Calculated properties

With binary-encounter-Bethe (BEB) theory on G0W0 levels//ωB97X-D3(BJ), we obtain for gaseous NFBr (name: bromofluoronitrogen) (remark: not checked against measurements) an energy of the electron-impact ionisation cross-section maximum of 83 eV.
Calculations on AlF3 on Pt(111) with rev-vdW-DF2 (remark: this method missed its lab check on binding energies) yield a harmonic Gibbs free energy of adsorption at 10 Pa and 200 °C of 0.16 eV, a harmonic Gibbs free energy of adsorption at 10 Pa and 300 °C of 0.39 eV and a harmonic Gibbs free energy of adsorption at 10 Pa and 400 °C of 0.62 eV.
Calculations on single Ca adatom on suspended monolayer 1H (trigonal prismatic) MoS2 with one Mo site occupied by Re with rev-vdW-DF2 on r²SCAN+rVV10 geometries (remark: the same calculation in r2SCAN+rVV10 missed its lab check) yield a −ΔE_ads at the most stable site, relative to the free atom of 1.69 eV, an E_TS (through-sheet penetration, free atom = 0) of 3.97 eV, a ΔE_min (ref. adatom on pristine sheet) of -0.33 eV and a transition-state energy for passing through the sheet, relative to an adatom on the pristine sheet of 5.32 eV.
With r²SCAN+rVV10, we obtain for a free-standing (101) film of 6 cation layers cut from anatase (I41/amd) TiO2 (2×1 cell, bare, doped with 2 In for Ti and 1 O vacancy per 39 Å² cell, dopants in the second cation layer) (remark: this method missed its lab check) an E_seg(In) vs. slab center, negative means segregation is favored of -0.020 eV per In.
Calculations on the Ge(111) surface with each top-layer Ge bonded to one H, after 7.2 O/nm² are adsorbed (1.25 nm² cell) with r²SCAN+rVV10 yield a mean Bader charge of added O bonded to 1 Ge and 1 H of -1.20 e, a ⟨d_O–Ge⟩ for added O with 1 Ge and 1 H neighbors of 1.797 Å and an average O–H bond distance of added O atoms bonded to 1 Ge and 1 H of 0.965 Å.
With PBEsol ΔSCF on HSE06+D3(BJ) geometries, we obtain for an S atom (bonded to 3 Mo at 2.38 to 2.39 Å; 3.1 Å from the defect's centre; 1.6 Å into the monolayer MoS2 from the interface) at S on O's site (charge 0; 1.0 Å into the amorphous Al2O3 from the interface) in a stack of amorphous Al2O3 on single-layer MoS2 (remark: atoms' shifts narrowly missed their lab check; one small model of the interface) a S 2p core-level shift vs. the average line in pristine monolayer MoS2 of -0.05 eV, an initial-state part of the S 2p shift (relative to the mean line inside the monolayer MoS2 without the defect) of -0.07 eV and a final-state (screening) part of the S 2p shift (relative to the mean line inside the monolayer MoS2 without the defect) of 0.02 eV.
Calculations on Ir on Zr's site in ZrB2 [P6/mmm] (rich limits set by the pure elements or spontaneous vacancies, ignoring other compounds) with optB86b-vdW on r²SCAN geometries (remark: not checked against measurements; may not be converged with the cell's size) yield a solution energy of Ir under Zr-rich conditions, relative to bulk Ir of 5.42 eV and a solution energy of Ir under B-rich conditions, relative to bulk Ir of 2.26 eV.
With RPBE on rescaled r²SCAN geometries, we obtain for a freestanding 0.62-nm-thick (110)-oriented thin film of cubic CoSi [P2_13] (12 atomic layers, both faces Si-terminated and cut 0.58 Å above the next Co/Si layer, with 3.7 N atoms/nm² adsorbed in an ordered layer on the top face, 300 K, current along [1-10]) (remark: not checked against measurements; functionals differ widely on its moments) a ballistic conductance per unit width at E − E_F = -0.2 eV of 2.25 G₀/nm, a ballistic conductance per unit width at E − E_F = -0.1 eV of 2.31 G₀/nm, a ballistic conductance per unit width at E − E_F = +0.1 eV of 2.57 G₀/nm and a ballistic conductance per unit width at E − E_F = +0.2 eV of 2.61 G₀/nm.
With rev-vdW-DF2, we obtain for the SWSe/SeWS bilayer of Janus WSSe in the AbA BcB configuration (at -2% biaxial strain, sites lettered from the bottom, anions in capitals) (remark: not checked against measurements) a potential step (top vacuum minus bottom vacuum) of -31.2 mV, an ω_shear (rigid layers) of 14.8 cm-1, a rigid-layer breathing mode frequency of 26.6 cm-1, a valence-band splitting Δ_v(K) between the two highest bands of 41 meV and an atom-averaged electrostatic potential of the upper layer minus that of the lower layer of -28.6 mV.
Calculations on gaseous MoFCl3 (name: trichlorofluoromolybdenum) with G0W0@ωB97X-D3(BJ)//ωB97X-D3(BJ) (remark: not checked against measurements) yield an electron binding energy of occupied level 1, numbered downward from the highest with degenerate levels taken together of 9.4 eV, an electron binding energy of occupied level 2, numbered downward from the highest with degenerate levels taken together of 11.9 eV, an electron binding energy of occupied level 3, numbered downward from the highest with degenerate levels taken together of 12.2 eV, an electron binding energy of occupied level 4, numbered downward from the highest with degenerate levels taken together of 12.5 eV, an electron binding energy of occupied level 5, numbered downward from the highest with degenerate levels taken together of 13.1 eV and an electron binding energy of occupied level 6, numbered downward from the highest with degenerate levels taken together of 13.7 eV.
With HSE06 on r²SCAN geometries, we obtain for a Zn atom (bonded to 4 O; to 3 O without the defect; 3.12 Å from the defect) at an O vacancy (charge +2; the missing O was bonded to 1 In and 2 Zn; nearest metals In at 2.1 Å, Zn at 2.3 Å, Zn at 2.4 Å, Zn at 3.1 Å and Zn at 3.1 Å) in amorphous indium zinc oxide with an atomic In:Zn ratio of 1:5 (remark: such values missed their lab check; a learned potential made the glass) a ⁶⁷Zn NMR quadrupolar coupling parameter C_Q of 38.2 MHz.
Calculations on the reaction Ni(cyclo[C(CHCH3)CHCHCHCH])* → Ni* + cyclo[C(CHCH3)CHCHCHCH]* on Ni/Si-terminated NiSi(010) (axes b < a < c) with harmonic transition-state theory on optB88-vdW//rev-vdW-DF2 (remark: the same calculation in rev-vdW-DF2 missed its lab check on barriers; the barrier may be far too high, as the path may not begin at the reactant's lowest pose; the path may not begin at the reactant's pose) yield a base-10 logarithm of the per-site reverse rate constant in s⁻¹ at 300 °C and unit coverages of 2.2.
With DFT (PBEsol), we obtain for substitutional Ag on the Cu sublattice at the Al-terminated θ-CuAl2(001)/TiN(001) coincidence interface (one solute atom per 0.72 nm², matched at 1:4 surface cells, rotated by 0°, TiN strained by 0.3% and 0.3%) (remark: the same calculation in r2SCAN missed its lab check; an idealized interface, with no sites tried inside the TiN) a Rice-Wang change in work of separation per solute atom, solute on the CuAl2 fracture surface (negative if embrittling) of -0.13 eV.
Calculations on scission of surface-bound Mo(PF3)6 into surface-bound Mo(PF3)5 and PF3 on Mo(110) predosed with I to 3.4 atoms/nm² (1.75 nm² cell) with harmonic transition-state theory on r²SCAN+rVV10//rev-vdW-DF2 (remark: the same calculation in rev-vdW-DF2 missed its lab check on clean surfaces' barriers; an adsorbed state may be short-lived; the barrier may be too high, as the path starts above the reactants' lowest state; only an estimate, as no saddle converged) yield a base-10 logarithm of the per-site reverse rate constant in s⁻¹ at 300 °C and unit coverages of -24.3.
Calculations on the Mo(CO)6 + bare TiN(111) (Ti-terminated) system (coverage 1.08 per nm², intact) with rev-vdW-DF2 yield a minimum Mo-Ti distance between adsorbate Mo and surface Ti of 2.68 Å.
With r²SCAN with semicore states, we obtain for a Zn atom (bonded to 4 O at 1.94 to 2.09 Å) in amorphous indium zinc oxide with an atomic In:Zn ratio of 2:1 (defect-free, quenched sample 6) (remark: such values missed their lab check; a learned potential made the glass) a ⁶⁷Zn NMR quadrupolar coupling parameter C_Q of -23.4 MHz.
Calculations on a B-site vacancy (V(B)) in hexagonal BN (net spin 2 μB at charge -1 and 1 μB at charge -2) with r²SCAN + one-dimensional multiphonon theory with HSE06 coupling (remark: one vibration describes it poorly; the carrier changes its orbital on the way; other routes probably dominate; such values missed their lab check badly, and real capture can be far faster) yield a hole capture cross section by direct multiphonon emission at 300 K for the defect in charge state -2 of 1.6e-21 cm².
With rev-vdW-DF2, we obtain for the band of the symmetric C-H stretch of CH3 bonded to N (the higher in wavenumber of 2 such; 2 modes per cell) at the reacting site after the step SiMe2(NMe2)2 → SiMe2(NMe2)* + NMe2* on bare monoclinic HfO2(-111) (1.3 nm² cell) (remark: not checked against measurements; the product may have lower forms) an infrared intensity per cell for polarization perpendicular to the surface of 37 km/mol.
Calculations on the gas-phase protolysis NbF5 + CH3CH2OH → Nb(CH3CH2O)F4 + HF with r²SCAN-D4//ωB97X-D3(BJ) (remark: the same calculation in ωB97M-V missed its lab check on transition metals' reaction enthalpies) yield a molar reaction enthalpy Δ_rH at T = 298 K of 4.4 kJ/mol.
Calculations on Hf incorporated on the Si sublattice paired with Sn incorporated on the Si sublattice (Hf(Si)–Sn(Si)) in quartz (O2Si) [P3_221] (charge -1, spin 1/2, about C1 symmetry, nucleus: Si with 4 O at 1.59 to 1.64 Å, 3.03 Å from the atom with the most spin) with HSE06 hybrid DFT (remark: a lower, rearranged state exists) yield a spin density integrated over the atom's Voronoi cell of 0.002 electrons, a s-orbital spin population in the atom's PAW sphere of -0.001 electrons and a p-orbital spin population in the atom's PAW sphere of -0.002 electrons.
Calculations on an O atom (bonded to 3 In and 1 Ga; 2.88 Å from the defect) at an O vacancy holding one H (charge -1; as H on metal; the missing O was bonded to 2 In and 2 Zn; nearest metals Zn at 1.9 Å, In at 2.2 Å, In at 2.3 Å, Zn at 2.3 Å and Zn at 3.0 Å) in amorphous In-Ga-Zn oxide (In:Ga:Zn = 3:1:1) with HSE06 on r²SCAN geometries (remark: such values missed their lab check; a learned potential made the glass; it may ionize in a larger cell; metals trap two of the electrons, and in HSE06 such forms are almost never as stable as charge +1) yield a ¹⁷O NMR quadrupolar coupling parameter C_Q of -1.62 MHz.
Calculations on an O atom (in CH2O; bonded to H and C, and to Ta of the surface) of reacted HCOOH (split into CH2O (on Ta) and O (on Ta)) on bare θ-TaN(0001), ending in Ta (coverage 1.12 per nm²) with r²SCAN ΔSCF on r²SCAN+rVV10 geometries (remark: not checked against measurements; the surface is metastable, as it has a lower form; other products may be lower) yield an O 1s CLS with the bare substrate's work function added, vs. gaseous HCOOH (O site bonded to H and C) of -2.95 eV, an initial-state part of the O 1s shift (relative to O bonded to H and C in gaseous HCOOH, after adding the adsorbate-free surface's work function) of 1.01 eV and a final-state (screening) part of the O 1s shift (relative to O bonded to H and C in gaseous HCOOH, after adding the adsorbate-free surface's work function) of -3.96 eV.
Calculations on an O vacancy with added 2 F (charge 0; 2.4 Å into the amorphous InGa3Zn2O8 from the interface; nearest its centre are F at 1.0 Å, F at 1.4 Å and Ga at 1.6 Å) in a stack of HfO2 on InGa3Zn2O8 (both amorphous) with PBEsol on HSE06 geometries (remark: atoms' shifts narrowly missed their lab check; one small model of the interface) yield an initial-state O 1s shift from the defect for the 2nd highest-valued of 3 atom sorts at 2.9 Å from the defect's centre, averaged over 2 atoms of 0.01 eV, a defect-induced initial-state O 1s binding-energy shift for one atom 2.9 Å from the defect center (highest value among 3 site types at that distance) of 0.15 eV, a Ga 2p ΔBE due to the defect (initial state, single atom, r = 3.0 Å from the defect centre) of -0.18 eV, a Zn 2p ΔBE due to the defect (initial state, single atom, r = 3.3 Å from the defect centre) of 0.18 eV, an O 1s ΔBE due to the defect (initial state, single atom, r = 3.4 Å from the defect centre) of -0.01 eV and a Zn 2p ΔBE due to the defect (initial state, single atom, r = 3.4 Å from the defect centre) of 0.06 eV.
With HSE06 ΔSCF, we obtain for an added F atom (bonded to 1 Al at 1.74 Å; 0.4 Å into the amorphous SiO2 from the interface) at an O vacancy with added 2 F (charge 0; 0.2 Å into the amorphous Al2O3 from the interface) in a stack of Al2O3 on SiO2 (both amorphous) (remark: atoms' shifts narrowly missed their lab check; one small model of the interface) a F 1s core-level binding energy referenced to the a-Al2O3 VBM (calibrated against one experimental line) of 681.12 eV.
Calculations on an upper-layer-shifted HfSSe/HfS2 bilayer, 1/6 of the long diagonal from AbC CbA, with HfSSe on top ordered Se-Hf-S from the bottom (sites lettered from the bottom, anions in capitals, strained to a common lattice, AbC AcB is at 1/3) with r²SCAN+rVV10 (remark: not checked against measurements) yield an energy measured from that of the AbC AcB stacking sequence of 39.20 meV per unit cell, a vertical separation between the closest atomic planes of neighboring layers of 3.438 Å and a potential step (top vacuum minus bottom vacuum) of 59.1 mV.
Calculations on an interstitial Mn in p-OSG (SiCOH), CH3/Si = 2/3 (charge +1, Fermi level at mid-gap, mean over cells' lowest sites) with PBEsol on r²SCAN geometries (remark: not checked against measurements; the glass is a bond-switching model) yield a solution energy relative to bulk Mn of 3.62 eV and a solution energy relative to an isolated Mn atom of -0.94 eV.
With rev-vdW-DF2, we obtain for Ti(CH3)Cl3 adsorbed on Si-terminated C54-TiSi2(111) precovered with 3.7 N(CH3)2 per nm² (1.36 nm² cell) a Bader net charge Q_ads of -0.30 e, a change in surface work function after adsorption of 0.70 eV and a highest harmonic vibrational frequency of the adsorbate of 3013 cm-1.
With PBEsol ΔSCF on r²SCAN+rVV10 geometries, we obtain for an O atom (in C12H10Co2O6; bonded to C, and to Al of the surface; O-C 1.28 Å, O-surface Al 1.88 Å; one of 3 alike) of reacted dicobalt hexacarbonyl tert-butylacetylene (rearranged) on bare AlN (10-10) substrate (coverage 0.59 per nm²) (remark: its lab check passed, but had no case like this; other products may be lower) a binding energy E_b of the oxygen 1s level with respect to the vacuum level of the surface without adsorbates (calibrated to one measured line) of 537.05 eV.
With rev-vdW-DF2//r²SCAN+rVV10, we obtain for the reaction S-H* + TiCl4 → S-TiCl3* + HCl (first ligand exchange) on zinc-blende ZnS(110) with 2/3 ML molecular H2S and 1/3 ML dissociated H2S (SH + H), ML counted per top Zn (1.22 nm² cell) (remark: not checked against measurements; the reference surface relaxed to a lower form) a ΔE_ads before reaction (negative if bound) of -0.53 eV, a net reaction energy including product desorption, from separated reactants to separated products of 0.18 eV, a reaction energy ΔE, separated reactants → separated products, at the most favorable site found of -0.04 eV, an energy change from separated reactants to products still adsorbed on the surface of -0.15 eV and an E_des of the gaseous product of 0.33 eV.
With r2SCAN meta-GGA, we obtain for a free-standing 0.46 nm diameter [2-1-10] nanowire of Ni2Al3 [P-3m1] (5 atoms per repeat, as Al3Ni2) a N(E_F) of 0.375 states/(eV atom).
Calculations on a free-standing (101) film of 8 cation layers cut from polar orthorhombic (Pca21) Hf0.5Zr0.5O2 (polar axis c, Hf and Zr in alternate planes, 1×2 cell, with 1 × (F⁻ added on the positive face and O replaced by F on the negative face) per 74 Å² cell) with LDA on r²SCAN+rVV10 geometries (remark: not checked against measurements; includes the effect of the field from its faces' net charge; the bare film is only metastable) yield an energy change relative to the clean slab per surface charge pair added, with HF uptake and H2O release (negative if favourable) of -4.634 eV.
Calculations on the vapor-phase ligand metathesis of RuH3F2 with SiH4 giving RuH4F and SiH3F with ωB97X-D3(BJ) yield a first reactant's reacting Ru–F bond length of 1.89 Å, a Ru-F Mayer BO (reacting bond, reactant 1) of 0.75, a Hirshfeld partial charge on the Ru atom of the first reactant of 0.59 e, a R_Si–H (reacting bond in reactant 2) of 1.48 Å, a second-reactant Mayer bond order for the Si–H bond that undergoes reaction of 0.96 and a Hirshfeld partial charge on the Si atom of the second reactant of 0.29 e.